NO2 + O⁺ + 2e⁻ channel in the electron ionization of gas-phase NO3, parent molecule: the neutral radical of the nitrato ligand | r²SCAN-D4//ωB97X-D3(BJ) (remark: not checked against measurements) | 0 K thermochemical limit for the reaction: 16.16 eV
bare silicon (001) wafer surface, 2×1 reconstructed, reaction AsH3(g) → AsH2* + H* (dissociative adsorption) at facing atoms of two dimer rows (bare Si and bare Si), 2.36 nm² cell | r²SCAN+rVV10 | transition-state interatomic distance of the As–Si bond made in the reaction: 2.43 Å | transition-state interatomic distance of the H–Si bond made in the reaction: 1.97 Å | d(As–H) at the TS (bond cleaved): 1.73 Å | lower bound on the TS imaginary frequency: 509 cm-1
bare (100) face of TiN, surface Ti atom (bonded to 5 N, and to O of the adsorbate; 0.2 Å above the adsorbate-free surface's top heavy atom) beside intact adsorbed acetone, coverage 0.86 per nm² | RPBE ΔSCF on r²SCAN+rVV10 geometries (remark: its lab check passed, but had no case like this; its calibration, in a metal, may not carry over) | Ti 2p3/2 core-electron binding energy (CEBE) from E_F on a scale anchored to one measured line: 455.44 eV
interstitial N at the (211) twin boundary in C11b WSi2, one solute atom per 0.85 nm² | r2SCAN (remark: not checked against measurements) | lowest segregation energy relative to an interstitial site in bulk WSi2 (negative = favored): -2.32 eV